First-principles data

## hydrolysis of the Si–F bond in Si(SiH3)3–F (a cluster model of halogen-etched silicon) in aqueous solution, associative pathway in pure water, 6 extra explicit H2O
ωB97M-V/C-PCM//B3LYP-D4 results
remark: this method missed its lab check; no saddle was found, so a constrained structure stands in for it
Gibbs energy of the second transition state relative to the separated reactants (Si-F breaks, 25 °C): 80.3 kJ/mol

## (001)-oriented anatase TiO2 after surface hydroxylation (4.7 × 10¹⁴ terminal OH groups/cm²), surface Ti atom (bonded to 5 O, and to O of the adsorbate; 1.3 Å below the adsorbate-free surface's top heavy atom) beside the adsorbed product of the step O-TiI3* + H2O → O-TiI2(OH)* + HI (earlier: TiI4 binds at O-H and loses I as HI), at a coverage of 0.78/nm²
HSE06 ΔSCF on r2SCAN+rVV10 geometries results
remark: its lab check passed, but had no case like this; the real surface's full reconstruction is left out; the product may have lower forms; less sure, as electrons probably drifted into a level that the hole pulls down; less sure for a transition metal in a compound
core-level Ti 2p3/2 binding-energy shift (relative to the substrate's own line): -0.25 eV

## interstitially incorporated Y in amorphous Ti47N33O20, geometry-optimized from the largest cavities, site average
RPBE on r2SCAN geometries results
remark: not checked against measurements; a learned potential made the glass
solution energy (against bulk Y): -0.87 eV

## rutile germanium(IV) oxide (P42/mnm), Tc_Ge, total magnetic moment 2 μB for q = +1 and 3 μB for q = 0
DD-r2SCAN results
mass-weighted displacement ΔQ between the charge states (+1/0): 1.07 amu^½ Å
largest displacement of an atom between the charge states (+1/0): 0.08 Å

## ordered Ga0.5Al0.5Sb (P-4m2), Sn_Sb, chemically ordered alloy
r2SCAN+rVV10 results
Bader charge of the Sn atom (defect charge 0): -0.94 e
Bader charge of the Sn atom (defect charge -1): -0.97 e

## YAG (yttrium aluminium garnet), Pd_Al, Wyckoff 16a site with 6 O neighbours, mean distance 1.92 Å, chemical potentials set to the elemental phases
rev-vdW-DF2 with HSE06 band edges results
remark: not checked against measurements
formation energy with Fermi level in mid gap: 8.02 eV
most stable charge with Fermi level in mid gap: 1 e

## SiH3SiH2 on Ru(0001) with 5.9 preadsorbed Cl atoms per nm², 1.02 nm² of surface per periodic cell
optB88-vdW//rev-vdW-DF2 results
remark: the same calculation in rev-vdW-DF2 missed its lab check on clean surfaces; an adsorbate has partly split
formation energy (against SiH4(g) and H2(g)): -2.48 eV

## ordered Ga0.25Al0.75P (P-43m), Pt_Al, chemically ordered alloy
DD-RSH-CAM results
remark: a charge may not be stable
highest stable charge: 2 e